Simulation summary

Compound  Symmetry  System  Functional  Remark  Result
SrCoSeO2  P4/mmm  on the lattice of SrCoSO2  PBEsol  doubtful: the average over energy may be far from the value at the Fermi level itself, and can even change the other way  density of states within about 0.4 eV of the Fermi energy 0.780 states/eV per atom
Al3As2Sb  P2/m  -  r2SCAN+D3(BJ)  -  density of states within about 0.4 eV of the Fermi energy 0.349 states/eV per atom
HgGeMgO3  Pmm2  at 12 GPa  SCAN  doubtful  density of states within about 0.4 eV of the Fermi energy 0.053 states/eV per atom
tungsten niobium aluminum carbide (W3Nb3Al2C4)  P3m1  on the lattice of Ti3Nb3Al2C4  r2SCAN  -  density of states within about 0.4 eV of the Fermi energy 0.471 states/eV per atom
Pt6STe5  Cm  +3.6% shear strain between [100] and [010]  PBE  -  density of states within about 0.4 eV of the Fermi energy 0.467 states/eV per atom
Hf3Zr2S5Te5  P3m1  +1.5% biaxial strain in the (0001) plane  r2SCAN+D3(BJ)  doubtful  density of states within about 0.4 eV of the Fermi energy 0.139 states/eV per atom
HfTeSe  P-3m1  -  PBE+D3(BJ)  -  density of states within about 0.4 eV of the Fermi energy 0.236 states/eV per atom
manganese zinc oxide (MnZnO2)  P3m1  no spin  PBEsol  -  density of states within about 0.4 eV of the Fermi energy 0.800 states/eV per atom
copper vanadium antimonide (Cu3V2Sb4)  P63/mmc  -1.5% uniaxial strain along [1-100]  r2SCAN  -  density of states within about 0.4 eV of the Fermi energy 0.428 states/eV per atom; E_strained − E_unstrained 2.264 meV per atom; uniaxial stress σ (positive in tension) -2.501 GPa
Ge9Sn2Si  Cm  +1.5% uniaxial strain along [001]  PBE+D3(BJ)  -  density of states within about 0.4 eV of the Fermi energy 0.048 states/eV per atom
Sc5Sn3  P63/mcm  -  PW91  -  density of states within about 0.4 eV of the Fermi energy 0.789 states/eV per atom
hafnium titanium silicide (HfTi3Si4)  Pmn21  -1% biaxial strain in the (001) plane  LDA  doubtful: the average over energy may be far from the value at the Fermi level itself, and can even change the other way  density of states within about 0.4 eV of the Fermi energy 0.355 states/eV per atom
ScAl2B3N6  P-6m2  on the lattice of GaAl2B3N6  r2SCAN  -  density of states within about 0.4 eV of the Fermi energy 0.127 states/eV per atom
Ta3Nb3C2N4  Cm  at 2.5 GPa  PBE  -  density of states within about 0.4 eV of the Fermi energy 0.333 states/eV per atom
Ga3Al3N5P  P3m1  +1% uniaxial strain along [1-100], other dimensions held  PBE  -  density of states within about 0.4 eV of the Fermi energy 0.051 states/eV per atom; E_strained − E_unstrained 1.002 meV per atom; uniaxial stress σ (positive in tension) 2.676 GPa
hafnium zirconium niobium oxide (HfZrNb2O8)  Pmm2  -  PBE  doubtful: the average over energy may be far from the value at the Fermi level itself, and can even change the other way  density of states within about 0.4 eV of the Fermi energy 0.514 states/eV per atom